Simulation summary

| formula | symmetry | system | method | remark | electron effective mass [electron masses] | observed |
|---|---|---|---|---|---|---|
| C2HgN2 | I-42d | - | r²SCAN+D3(BJ) | - | 1.24 | - |
| potassium copper gold iodide K$_{2}$CuAuI$_{6}$ | No. 139 | - | PBEsol | - | 0.23 | - |
| Ti$_{2}$Si$_{3}$C$_{5}$ | No. 119 | - | rMS-RPBEl | - | 0.42 | - |
| indium aluminum phosphide In$_{2}$Al$_{3}$P$_{5}$ | No. 160 | under biaxial strain of +1.5% in the (10-10) plane, other dimensions fixed | r²SCAN | - | 0.37 | - |
| Sn4HfS4Se6 | P3m1 | on the lattice of Sn4GeS4Se6 | r²SCAN+D3(BJ) | - | 0.43 | - |
| MgAt$_{2}$ | No. 164 | - | r²SCAN+D3(BJ) | - | 0.17 | - |
| strontium lead selenide Sr$_{4}$PbSe$_{5}$ | No. 139 | - | TASK | - | 0.23 | - |
| tungsten oxide WO$_{3}$ | No. 113 | -2.4% axial strain along [001] at fixed cross-section | LAK | doubtful | 0.42 | unstrained WO3 (P21/c): electron mass 0.9 m_e (298 K, approximate value) |
| B4SbAsP2 | Pm | +1.5% shear strain between [010] and [001] | PBEsol | doubtful: the gap is so narrow that the bands may be inverted | 0.31 | - |
| Ge$_{3}$Cl$_{2}$Br$_{4}$ | No. 164 | - | LDA | - | 0.41 | - |
| NiSeO3 | Pnma | -3% biaxial strain in the (001) plane | r²SCAN+rVV10 | not the ground state; doubtful | 2.33 | - |
| Ca$_{2}$Ge$_{4}$Se$_{3}$S$_{3}$ | No. 10 | lattice fixed to that of Ca$_{2}$Sn$_{4}$Se$_{3}$S$_{3}$ | HISS | - | 0.25 | - |
| Zn$_{3}$AsCl$_{3}$ | No. 6 | - | r²SCAN | - | 0.26 | - |
| CsMnBr3 | P63/mmc | - | PBEsol+U | not the ground state | 1.36 | - |
| rhombohedral FeBiO$_{3}$ | No. 161 | [0001], [11-20] shear strain component = +5.4% | HSE06 | doubtful: two programs disagree under PBEsol | 2.06 | - |
| calcium hafnium oxide Ca$_{4}$Hf$_{3}$O$_{10}$ | No. 139 | - | r²SCAN | - | 0.54 | - |
| C5H4Cl2OS2 | C2/c | - | HSE06+D3(BJ) | - | 1.34 | - |
| orthorhombic tridymite (SiO$_{2}$) | No. 20 | -1% uniaxial strain parallel to [100] | PBEsol | - | 0.55 | SiO2 (amorphous): electron mass 0.5 m_e (film, tunnelling effective mass, thermally grown thin oxide, Fowler-Nordheim tunnelling) |
| magnesium cadmium telluride MgCd$_{2}$Te$_{3}$ | No. 5 | [100], [010] shear strain component = +3% | PBEsol | - | 0.07 | - |
| Al$_{3}$In$_{3}$P$_{2}$As$_{4}$ | No. 156 | under biaxial strain of +1.5% in the (0001) plane, other dimensions fixed | r²SCAN | - | 0.08 | - |
| Zr$_{2}$AuAg$_{3}$K$_{4}$S$_{8}$ | No. 5 | +1.6% uniaxial strain parallel to [001] | r²SCAN | - | 0.40 | - |
| KTaO3 | Pnma | at 3 GPa | SG4 | - | 0.95 | KTaO3 (perovskite, Pm-3m) at ambient pressure: electron mass 0.69 m_e |
| BaBi2ZrO6 | R3 | - | PBEsol | - | 0.84 | - |
| molybdenum tungsten telluride Mo$_{3}$WTe$_{8}$ | No. 44 | -2.4% uniaxial strain parallel to [100] | rev-vdW-DF2 | doubtful | 0.46 | - |
| NaCdCl3 | R-3 | on the lattice of NaCdBr3 | HLE17 | - | 0.62 | - |
| lead mercury oxide Pb$_{4}$HgO$_{5}$ | No. 87 | - | MS-PBEl | - | 0.33 | - |
| Ca$_{2}$GeSb$_{2}$ | No. 36 | - | AK13 | doubtful | 0.46 | - |
| C2H12B2N2 | P21/c | - | rVV10 | doubtful | 1.36 | - |
| C$_{6}$H$_{12}$N$_{2}$S$_{4}$ | No. 2 | pressure: 2 GPa | r²SCAN+D3(BJ) | doubtful | 0.51 | - |
| NaLiZnTe2 | P3m1 | - | HSE06 | - | 0.14 | - |
| Al$_{6}$BAs$_{7}$ | No. 160 | under biaxial strain of +2.25% in the (0001) plane | PBEsol | doubtful: the gap is so narrow that the bands may be inverted | 0.08 | - |
| CsHS | P21/m | - | SCAN | - | 0.40 | - |